{"formula": "amorphous SiO2 with 4.1 OH per nm²", "case": "(benzene)(1,3-cyclohexadiene)ruthenium adsorbed on a full inhibitor layer of acetic acid (bound by AcOH + OH* → C2H3O2* + H2O; 3.4 per nm²), 1.45 nm² cell", "xc": "transition-state theory on HSE06-D3(BJ)//r²SCAN+rVV10", "remark": "not checked against measurements; one patch of a glass that a learned potential made; the slab has a lower form; with estimated vibrations", "Arrhenius activation energy E_a,des for desorption of the intact molecule, T = 250 °C [eV]": 0.67, "log10 k_des (k_des in s⁻¹) for desorption of the intact molecule at 150 °C": 9.8, "log10 k_des (k_des in s⁻¹) for desorption of the intact molecule at 250 °C": 11.4, "log10 k_des (k_des in s⁻¹) for desorption of the intact molecule at 350 °C": 12.4}
{"formula": "amorphous Si3N4, surface groups: 4.3 NH2/nm² + 4.3 NH/nm²", "case": "RuO4 adsorbed on a full inhibitor layer of 1,2,4-triazole (bound by triazole + NH2* → C2H2N3* + NH3; 3.4 per nm²), less one molecule per cell,, 1.16 nm² supercell", "xc": "transition-state theory on rev-vdW-DF2//r²SCAN+rVV10", "remark": "not checked against measurements; one patch of a glass that a learned potential made; the slab has a lower form; with estimated vibrations", "Arrhenius activation energy E_a,des for desorption of the intact molecule, T = 250 °C [eV]": 0.41, "log10 k_des (k_des in s⁻¹) for desorption of the intact molecule at 150 °C": 10.6, "log10 k_des (k_des in s⁻¹) for desorption of the intact molecule at 250 °C": 11.5, "log10 k_des (k_des in s⁻¹) for desorption of the intact molecule at 350 °C": 12.1}